First-principles data

Formula & System & Theory & Remark & Intrinsic-atomic-orbital (IAO) charge of F (ground state) [e] \\
\hline
layer of (100)-oriented o-Hf0.5Zr0.5O2 with an amorphous SiO2 underlayer & added F atom (bonded to 1 Zr at 2.12 Å and 1 Hf at 2.12 Å with an angle of 122°; 0.4 Å into the orthorhombic Hf0.5Zr0.5O2 from the interface) at an O vacancy with added F (charge +1; 0.4 Å into the orthorhombic Hf0.5Zr0.5O2 from the interface) in a stack & HSE06 hybrid DFT & one small model of the interface; the alloy is an ordered stand-in & -0.50 \\
SiO2 on strain-relaxed Si0.25Ge0.75(001) & added F atom (bonded to 1 Ge at 1.75 Å; 1.0 Å into the amorphous SiO2 from the interface) at a Ge dangling bond (backed by two Ge and one Si) with added F (charge 0; 0.2 Å into the amorphous SiO2 from the interface) in a stack & HSE06 hybrid DFT & one small model of the interface; the alloy is an ordered stand-in & -0.53 \\